Task: estimate the r²SCAN result for Pt3Ni5 (space group No. 119).
Answer: ρ_calc 14.54 g/cc, mean nearest-neighbor separation 2.567 Å, lattice parameter a 3.670 Å, c 14.90 Å and average distance from the Ni site to its 12 nearest neighbors 2.601 Å

Q: What does r²SCAN give for Co4CuIn3 (space group P3m1)?
A: The formation enthalpy is 0.4 eV/atom.